Calculated properties

| Formula | Case | Method | Remark | Adiabatic electron affinity (EA_a) [eV] |
|---|---|---|---|---|
| gaseous CHCHCN | - | ωB97M-V//ωB97X-D3(BJ) | not checked against measurements | 1.95 |
| gaseous Rh(NH3) | name: amminerhodium | r2SCAN-D4//ωB97X-D3(BJ) | not checked against measurements; more diffuse functions might bind the anion more; the ion is at best metastable; a dipole-bound anion wouldn't show in this basis | 0.41 |
| gaseous CH2CCFCF2 | - | ωB97M-V//ωB97X-D3(BJ) | not checked against measurements | 1.45 |
| gaseous (CF3)2CO | name: hexafluoroacetone | PBE0-D3(BJ)//ωB97X-D3(BJ) | this method's mean absolute error is over its lab check's limit | 1.50 |